Calculated properties

HSE06 hybrid DFT gives the (110) surface of RbCuCl3 (space group C2/c) (ending in RbCl over Rb, from the bulk band edges) an EA of 3.96 eV.
HSE06 hybrid DFT gives the (010) surface of RbH2PO3 (space group P21/c) (ending in half a plane of H over O (out of H2O), RbO, P, O, 2 H (out of H2O), O, half a plane of H and RbO, from the bulk band edges) an EA of -0.95 eV.
HSE06 hybrid DFT gives La₂SnS₅(100) surface (space group Pbam, No. 55) (outermost layer S, subsurface S and La, from the bulk band edges) an EA of 5.49 eV.
r2SCAN meta-GGA gives Bi₂OS₂(100) surface (space group Cmc2₁, No. 36) (outermost layer Bi₂OS₂, subsurface Bi₂OS₂, from the bulk band edges) an EA of 3.26 eV.
r2SCAN meta-GGA gives chalcopyrite CuBSe₂(101) surface (outermost layer Cu, subsurface Se, from the bulk band edges) an EA of 2.97 eV.
r2SCAN meta-GGA gives Ba₃ZnTiWO₉(112̄0) surface (space group P6₃mc, No. 186) (outermost layer 2 O, subsurface O, from the bulk band edges) an EA of 2.85 eV.
HSE06 hybrid DFT predicts that RuSi₂(001) surface (space group Cmce, No. 64) (outermost layer half a plane of Si, subsurface 2 Ru, from the bulk band edges) has an EA of 3.29 eV.
HSE06 hybrid DFT predicts that the (11-20) surface of Sr4RhO6 (space group R-3c) (ending in 2 Sr over 2 O, from the bulk band edges) has an EA of 2.31 eV.
r2SCAN meta-GGA gives the (011) surface of Ca2SiO4 (space group P21/c) (ending in CaO over Ca, from the bulk band edges) an EA of 0.14 eV.
HSE06 hybrid DFT gives the (10-2) surface of Na2Si2O5 (space group P21/c) (ending in O over O and Si, from the bulk band edges) an EA of 2.04 eV.
HSE06 hybrid DFT predicts that C₆H₈Cl₂O₄Pb₂(011) surface (space group P2₁/c, No. 14) (outermost layer Cl, subsurface Cl, half a plane of Pb, H, HO, H₅O, C, PbH, C₃O, C, CO and Cl, from the bulk band edges) has an EA of 2.93 eV.
r2SCAN meta-GGA predicts that Bi₂Pd(SeO₃)₄(101̄) surface (space group P2₁/c, No. 14) (outermost layer half a plane of Se₂O₄, subsurface O, Bi, O, SeO, PdO₂, SeO, O, Bi, O, Se₂O₄ and O, from the bulk band edges) has an EA of 3.81 eV.